Simulation summary

compound	space group	case	functional	remark	result
wurtzite AlN with In on 25% of the cation sites, with the dopants filling adjacent basal planes in turn	-	stress-free, Al36In12N48 cell	HSE06	-	longitudinal wave velocity along the c axis at constant electric displacement 9.28 km s⁻¹
bare Ru(0001) vs. a-TiO<sub>2</sub> (4.1 OH/nm²)	-	initial uptake of tricarbonyl(trimethylenemethane)ruthenium after the inhibitor 3-hexyne (100 Pa; a full layer wherever it stays), precursor at 10 Pa	transition-state theory on optB88-vdW//r²SCAN+rVV10 (no better than guessing on published processes)	r2SCAN+rVV10 missed its lab check on sticking probabilities; first steps on ideal surfaces, not a film's selectivity; one patch of a glass that a learned potential made; this approach missed its lab check on selectivity; uptake on Ru(0001) is rough; uptake on TiO2 is rough	log10[uptake rate on Ru(0001) / uptake rate on TiO<sub>2</sub>] at 150 °C -15.1; log10[uptake rate on Ru(0001) / uptake rate on TiO<sub>2</sub>] at 250 °C -12.0
CH<sub>3</sub>CCHC(CH<sub>2</sub>)O(ads) → CH<sub>2</sub>CCHC(CH<sub>2</sub>)O(ads) + H(ads) on the Mo(110) surface	-	-	optB88-vdW//rev-vdW-DF2	not checked against measurements	reaction energy with each species adsorbed separately -0.17 eV
amorphous InGaZnO4 of low density (5.53 g/cm³)	-	Zn atom (bonded to 4 O at 1.89 to 2.06 Å), defect-free, quenched sample 3	r²SCAN	such values missed their lab check; a learned potential made the glass	⁶⁷Zn quadrupole coupling constant (C_Q) -26.1 MHz; asymmetry parameter η of the electric field gradient tensor 0.06
zincblende BP	#216	point defect F<sub>P</sub>, neutral, F relaxed off the site, 1e20 defects/cm³	HSE06 (partly with r²SCAN force constants) + T-matrix and Boltzmann transport	the same calculation in r2SCAN missed its lab check; from a small supercell, whose images affect the defect strongly	k<sub>L</sub> (T = 300 K, boundary scattering length 20 nm) 24.9 W m-1 K-1; k<sub>L</sub> (T = 300 K, boundary scattering length 100 nm) 49.2 W m-1 K-1; k<sub>L</sub> (T = 300 K, boundary scattering length 1000 nm) 77.1 W m-1 K-1
amorphous HfO2 with 6.7 F per nm²	-	ligand transfer F* + AlCl(CH3)2 → Cl* + AlF(CH3)2, which hands Cl to a top Hf atom (originally bonded to 5 F and 1 O), 1.19 nm² cell	transition-state theory on ωB97M-V//r²SCAN+rVV10	r2SCAN+rVV10 missed its lab check on barriers; a higher saddle may lie on the way; a lower path may exist; one patch of a glass that a learned potential made; the barrier may be largely the molecule's release from another site; the products lie above the transition state; the surface is metastable, as it has a lower form	log10 of the kinetic constant in s⁻¹ for the adsorbed molecule passing over the barrier at 150 °C 4.4; log10 of the kinetic constant in s⁻¹ for the adsorbed molecule passing over the barrier at 250 °C 5.9; log10 of the kinetic constant in s⁻¹ for the adsorbed molecule passing over the barrier at 350 °C 6.9
oxygen adatom on chlorine-precovered rhodium (111) (6.0 × 10¹⁴ Cl atoms/cm²)	-	1.01 nm² cell	rev-vdW-DF2	this method missed its lab check on clean surfaces	formation energy relative to H<sub>2</sub>O(g) and H<sub>2</sub>(g) 0.78 eV; ΔΔE_ads vs. clean surface (positive = weaker binding) 0.57 eV
anatase TiO<sub>2</sub> co-doped with 1 Ca and 2 Ta on Ti sites per 8 formula units	-	lowest arrangement found, stress-free, space group P1, the ideal anatase cell's axes a ≤ b	r²SCAN+rVV10	not checked against measurements	lattice parameter along the a axis 3.781 Å; lattice constant b 3.857 Å; unit-cell edge length c 10.257 Å; volume per formula unit 37.39 Å3; maximum absolute deviation of the lattice angles α, β, γ from 90° 0.3 deg
amorphous In-Ga-Zn oxide (In:Ga:Zn = 2:1:2)	-	O atom (bonded to 3 In and 1 Ga; to 3 In without the defect; 3.12 Å from the defect) at an O vacancy holding one H (charge -1; as H on metal; the missing O was bonded to 3 In and 1 Ga; nearest metals Ga at 1.6 Å, In at 2.2 Å, In at 2.4 Å, In at 2.5 Å and Ga at 3.4 Å)	HSE06 on r²SCAN geometries	such values missed their lab check; a learned potential made the glass; it may ionize in a larger cell; metals trap two of the electrons, and in HSE06 such forms are almost never as stable as charge +1; includes a lasting rearrangement of the glass	¹⁷O quadrupole coupling constant (C_Q) 3.84 MHz
HCOOH(ad) → CHOH(ad) + O(ad) on EtCp/Ru(0001) (EtCp precoverage 1.3 × 10¹⁴ cm⁻²)	-	1.59 nm² cell	harmonic transition-state theory on rev-vdW-DF2	this method missed its lab check on clean surfaces' barriers; any barrier to entering the layer is left out	log10 of the reactive sticking probability at 300 °C, assuming no blocking by the layer -3.0
individual Co atom on an uncovered GaAs(110) substrate	-	-	r²SCAN+rVV10	this method missed its lab check on barriers; it lies within the top layers, so is no ordinary adatom; assumes that the spin changes freely along the path	adatom migration barrier for hopping in the most favorable direction 0.475 eV; second-lowest directional hopping barrier for surface diffusion 1.312 eV
Sb adatom on free-standing 1L 1H-MoTe<sub>2</sub> with one top-face Te atom exchanged for O	-	at the transition state for passing through	r²SCAN+rVV10	-	energy required to deform the sheet 4.78 eV
surface reaction CH<sub>2</sub>OH(a) → CH<sub>2</sub>(a) + OH(a) over Ni-terminated Ni<sub>2</sub>Si(100) (δ phase, axes b < a < c)	-	-	rev-vdW-DF2	this method missed its lab check	forward barrier E<sub>a</sub>,fwd, referenced to the adsorbed reactant 0.56 eV
reaction O2* → 2 O* on Si-terminated MnP-type RhSi(011) (axes b < a < c)	-	-	optB88-vdW//rev-vdW-DF2	the same calculation in rev-vdW-DF2 missed its lab check; it probably has a faster way to split; the top lies below the separated reactants or products	forward barrier E<sub>a</sub>,fwd, referenced to the adsorbed reactant -0.01 eV; transition-state energy referenced to the vapor-phase reactant -2.40 eV
bare Ir(111)	-	O atom (bonded to 3 Ir of the surface) of reacted RuO4 (split into O3Ru (on Ir) and O (on Ir)), coverage 0.98 per nm²	r²SCAN ΔSCF on r²SCAN+rVV10 geometries	not checked against measurements; other products may be lower	BE(O 1s) + Φ(adsorbate-free surface) − BE(O 1s, O bonded to Ru in RuO<sub>4</sub> gas) -3.60 eV; O 1s CLS in the initial-state approximation, relative to O bonded to Ru in gas-phase RuO<sub>4</sub>, after addition of the adsorbate-free slab's work function -0.09 eV; final-state relaxation contribution to the O 1s chemical shift from oxygen bonded to ruthenium in the free RuO<sub>4</sub> molecule, vacuum-referenced by adding the adsorbate-free surface's work function -3.51 eV
Si(100)(2×1)-H, one H atop each dimer atom	-	etch step (*O)(*Si)(*SiH)SiF + HF(g) → (*O)(*SiH)SiF2 + *SiH (HF breaking the Si-Si back bond; O inserted in one of its back bonds), 1.18 nm² cell	transition-state theory on RPBE//r²SCAN+rVV10	r2SCAN+rVV10 missed its lab check on barriers	log10 of the pseudo-first-order rate constant in s⁻¹ per free site, from the gas at 1 Torr and 25 °C -21.9; log10 of the pseudo-first-order rate constant in s⁻¹ per free site, from the gas at 1 Torr and 250 °C -11.2; log10 of the pseudo-first-order rate constant in s⁻¹ per free site, from the gas at 1 Torr and 600 °C -5.4
gas-phase reaction [Sc(SH)3]2 → 2 Sc(SH)3	-	-	r²SCAN-D4//PBE0-D3(BJ)	not checked against measurements	ΔH<sub>diss</sub>(298 K) 217.0 kJ mol⁻¹
second transition state in the aqueous cleavage of the Si-N bond of Si(OH)3-NH2 (a cluster model of silicon nitride) by acid hydrolysis with H3O⁺	-	1 further explicit water, etchant at 1 mol/L, associative path; at this point: Si-N breaks and H transfer	ωB97M-V/SMD//B3LYP-D4	-	Si(central)–N(leaving) Wiberg index 0.06; intrinsic atomic orbital partial charge on the central silicon atom 1.96 e; IAO charge q(N) of the leaving atom -0.87 e
GeH2 adsorbed on α-cristobalite SiO2(101) with 4.9 single silanols per nm²	-	coverage 0.61 per nm², reacted: GeOH3 (with OH from the surface, on Si)	r²SCAN+rVV10	this method missed its lab check; other products may be lower	reactive adsorption energy relative to the gas-phase molecule (negative = exothermic) -1.02 eV
a-InZnO (In:Zn = 5:1)	-	O atom (bonded to 4 In; 2.79 Å from the defect) at interstitial H (charge +1; as a hydroxyl; nearest metals In at 2.5 Å, In at 2.6 Å, In at 2.7 Å, In at 2.9 Å and In at 3.0 Å)	HSE06 on r²SCAN geometries	such values missed their lab check; a learned potential made the glass; the sign means little, as η is near 1	¹⁷O quadrupole coupling constant (C_Q) 1.86 MHz
gas-phase dissociative electron attachment e⁻ + Si(nBu)F2 → SiF2 + nBu⁻	-	-	ωB97M-V//ωB97X-D3(BJ)	not checked against measurements	minimum energy thermochemically required for the reaction at 0 K 1.52 eV
the gas-phase dissociation InMe2(iPr)⁺ → InMe2 + iPr⁺	-	-	ωB97M-V//ωB97X-D3(BJ)	not checked against measurements	ΔE<sub>diss</sub>(0 K) 2.28 eV
tetragonal (P42/nmc) Hf0.5Zr0.5O2 with Ce on 6.25% of the cation sites	-	clamped to the polar phase's (111) plane at +3% biaxial strain, in its own lowest orientation, one quasi-random Hf15Zr15Ce2O64 cell	HSE06 on r²SCAN+rVV10 geometries	the same calculation in r2SCAN+rVV10 missed its lab check; the tetragonal cell is distorted, and is tetragonal only on average	energy relative to the polar orthorhombic Pca2_1 film 3.6 meV per formula unit
SiCl<sub>2</sub>N(CH<sub>3</sub>)<sub>2</sub>* → SiClN(CH<sub>3</sub>)<sub>2</sub>* + Cl* on the Si-terminated CoSi<sub>2</sub>(111) surface	-	-	harmonic transition-state theory on optB88-vdW//rev-vdW-DF2	the same calculation in rev-vdW-DF2 missed its lab check on barriers	log10(k<sub>1</sub>/s⁻¹), forward step, T = 200 °C 7.1; log10(k<sub>1</sub>/s⁻¹), forward step, T = 300 °C 8.2; log10(k<sub>1</sub>/s⁻¹), forward step, T = 400 °C 8.9; log10 of the reverse rate coefficient in s⁻¹ per surface site at 300 °C, for unit coverages of the reacting species 10.9
MgO	Fm-3m	Cu on Mg's site, charge -1, no free-carrier scattering, 1e20 defects/cm³	PBEsol (partly with r²SCAN force constants) + T-matrix and Boltzmann transport	the same calculation in r2SCAN missed its lab check on dopants that give free carriers; the defect's scattering is probably a little low	defect contribution to the mean phonon scattering rate at 2 THz 2.9 ns⁻¹; defect contribution to the mean phonon scattering rate at 3 THz 280 ns⁻¹; defect contribution to the mean phonon scattering rate at 4 THz 20 ns⁻¹; defect contribution to the mean phonon scattering rate at 6 THz 32 ns⁻¹; defect contribution to the mean phonon scattering rate at 8 THz 80 ns⁻¹; defect contribution to the mean phonon scattering rate at 12 THz 100 ns⁻¹
pristine W(110)	-	reaction Hf(NMe2)4 → C8H23HfN4* + H* (by C-H scission; Hf(NMe2)4 = tetrakis(dimethylamido)hafnium) at a full inhibitor layer of HCOOH (bound by HCOOH → CHO2* + ½ H2; 7.4 per nm²), less one molecule per cell,, 1.48 nm² cell, gas at 10 Pa	transition-state theory on rev-vdW-DF2//r²SCAN+rVV10	not checked against measurements; with estimated vibrations	Arrhenius E<sub>a</sub> of the reaction from the adsorbed state at 250 °C 0.88 eV; common logarithm of the forward reaction rate coefficient (per second, from the adsorbed state) at 250 °C 0.0; log10(k_−1/s⁻¹) for the reverse step at 250 °C 10.4; log10 γ (γ = reaction probability per collision) at 250 °C -13.1
211 MAX phase Ti<sub>2</sub>AlC	-	r2SCAN structure	LAK	-	product of bulk resistivity and electron mean free path for current along a, with constant mean free path 12.3 ×10⁻¹⁶ Ω m²; (ρ₀λ)_c, constant mean free path 49.1 ×10⁻¹⁶ Ω m²; ρλ product (constant mean free path, from the direction-averaged conductivity) 16.4 ×10⁻¹⁶ Ω m²
Gd,Ta-codoped polar orthorhombic HfO<sub>2</sub> (Pca2₁) with 3.12% Gd and 3.12% Ta on the cation sites	-	stress-free, one quasi-random Hf30GdTaO64 cell, uniform polarization reversal with the polar and spacer layers swapping roles	r²SCAN	not checked against measurements; another path to the same state is lower	polarization switching barrier 57.6 meV per formula unit
a shorted capacitor of tetragonal (P4mm) BaTiO3 (001) between Ir-ended IrAl(001) electrodes	-	16 cation planes thick, ending in TiO2 below and BaO above, CsCl-type IrAl strained to fit the film, abrupt single-domain model, polarized away from the top interface	PBEsol on r²SCAN+rVV10 geometries	the same calculation in HSE06 missed its lab check; the electrode is strained by up to 6.2%; carriers spilled into the film in r2SCAN+rVV10, so barriers and fields reflect a pinned band edge, not the interface	electron Schottky barrier height with polarization pointing away from the interface -0.24 eV; electron barrier height for polarization directed toward the interface -0.14 eV; depth of the valence-band maximum below the electrode Fermi level (P away from the interface) 2.06 eV; hole barrier height for polarization directed toward the interface 1.96 eV
beta-Si<sub>3</sub>N<sub>4</sub>	#176	Ge<sub>Si</sub>–C<sub>Si</sub>, charge 0, atom: Ge with 4 N at 1.82 to 1.85 Å, part of the defect	r²SCAN	-	ground-state Bader charge of Ge 2.17 e
Si(GeH<sub>3</sub>)<sub>2</sub>(OH)-H(aq)	-	before any attack on the bond shown by the dash	B3LYP-D4/C-PCM	-	silicon–hydrogen separation along the bond to the leaving group 1.485 Å
amorphous InGaZnO_x (In/Ga/Zn molar ratio 4/2/3)	-	In atom (bonded to 6 O at 2.09 to 2.29 Å), defect-free, quenched sample 5	r²SCAN	such values missed their lab check, which had only other elements; a learned potential made the glass; the sign means little, as η is near 1	¹¹⁵In quadrupole coupling C_Q (eQV_zz/h) 195 MHz; asymmetry parameter η of the electric field gradient tensor 0.90